DFT results

Within r2SCAN, Na3SrBiO5 (space group P-1) (remark: the crystal is unstable) is found to have an energy required to liberate one O2 molecule of 2.36 eV per molecule.
Within r2SCAN, WNi4 (space group I4/m) is found to have a net magnetic moment μ of 0.00 μ_B/atom.
Within PBEsol+U+V (U and V by linear response), CoS2O7 (space group C2) is found to have a PBEsol+U+V max. site moment of 2.65 μ_B.
Y2Be7S (space group R32) was studied in r2SCAN, where its formation enthalpy equals -0.32 eV/atom.
Tb3Ta2B10 (space group P6/mmm) was studied in PBE, where its ρ equals 9.73 g/cc and its density of states at the Fermi energy equals 0.17 per eV per atom.
GdAlO3 perovskite (space group Pnma) was studied in r2SCAN+rVV10, where its compression modulus equals 208 GPa. Experiment gives it a bulk modulus of 203 GPa.
Al(OH)F2 (space group C2) was studied in r2SCAN, where its atomic volume equals 9.0 Å³/atom.
Within r2SCAN, Li2AlRhS4 (space group P2/c) is found to have a formation enthalpy of -1.19 eV/atom.